At the r2SCAN+U level, CaFe2TeF4 (R-3m) shows a maximum on-site magnetic moment of 3.40 Bohr magnetons, a magnetic polarization J of 0.00 T and a ferromagnetic stabilization energy relative to the lowest competing magnetic order of -69 meV per magnetic atom.
According to DFT-PBE, Li<sub>6</sub>Sb (Immm) has a crystal density of 2.01 g/cm3, a decomposition energy (negative if stable) of 152 meV per atom, a cohesive energy E<sub>c</sub> of 1.98 eV per atom and a DOS(E<sub>F</sub>) of 0.34 per eV per atom.
According to r2SCAN+U, La<sub>2</sub>NiTiO<sub>6</sub> (P2<sub>1</sub>/c) has a current spin polarization along the optimal direction of 0.0 %, a maximum altermagnetic spin splitting of 0.00 eV, an avg. altermagnetic splitting ΔE<sub>avg</sub> of 0.000 eV and an energy by which the lowest altermagnetic ordering is favored over its best non-AM competitor of -5.6 meV per magnetic atom.
According to DFT-r2SCAN, NaEuTa<sub>2</sub>O<sub>6</sub> (Fm-3m) has a volume of 12.7 A^3/atom.
According to DFT-r2SCAN, SrCr2O4 (Fd-3m) has a net spin moment of 0.86 μB/atom.
At the DFT-r2SCAN level, RbNaBeF<sub>4</sub> (P3) shows a volume of 14.1 A^3/atom.
At the DFT-r2SCAN level, KNaTiO<sub>3</sub> (C2/c) shows a crystal density of 3.07 g/cm3, a decomposition energy (negative if stable) of -21 meV per atom and a cohesive energy E<sub>c</sub> of 5.20 eV per atom.
At the DFT-r2SCAN level, Li<sub>4</sub>TiO<sub>4</sub> (I4<sub>1</sub>/a) shows a net spin moment of 0.00 μB/atom.
According to DFT-r2SCAN, MgCuP (Pnma) has a shear modulus of elasticity of 55 GPa and an E-modulus of 140 GPa.
At the PBE force theorem, mean field level, Mn<sub>5</sub>Co<sub>2</sub>PtAs<sub>2</sub> (P4<sub>2</sub>/mmc) (transition: Néel) shows a MFA Néel temperature from force-theorem J<sub>ij</sub> of 1154 K.
According to DD-r2SCANH with spin-orbit coupling, K<sub>3</sub>La<sub>3</sub>Te<sub>2</sub>S<sub>4</sub> (R-3m) has a theoretical bandgap of 2.10 eV.
At the vdW-DF3-opt2 level, InOCl (Pmmn) shows a net spin moment of 0.00 μB/atom.
According to PBE+U, Cr<sub>4</sub>O<sub>5</sub>(OH)<sub>3</sub> (Pm) has a maximum on-site magnetic moment of 2.45 Bohr magnetons, a magnetic polarization J of 1.01 T, an unsigned degree of spin polarisation at E<sub>F</sub> of 100 % and a ferromagnetic stabilization energy relative to the lowest competing magnetic order of 14 meV per magnetic atom.
According to r2SCAN+rVV10, Sr<sub>2</sub>SeCl<sub>2</sub> (P-3m1) has a net spin moment of 0.00 μB/atom.
According to DFT-HSE06, MgAuF<sub>7</sub> (Imma) has a theoretical bandgap of 3.62 eV.
At the DFT-r2SCAN level, AgNbO3 (I4cm) shows a crystal density of 6.74 g/cm3, a decomposition energy (negative if stable) of 23 meV per atom and a cohesive energy E<sub>c</sub> of 5.64 eV per atom. In the lab, AgNbO3 (phase not stated) shows a density of 6.8 g/cm³ (theoretical (X-ray) density).